First-principles data

ordered Sn0.2Si0.3Ge0.5 (I-4m2)
functional: GFN1-xTB (tight binding)
average volume per atom: 24.8 Å³ per atom

spinel ZnIn2O4 (Fd-3m)
functional: MACE-MPA-0 (machine-learned potential)
average volume per atom: 13.2 Å³ per atom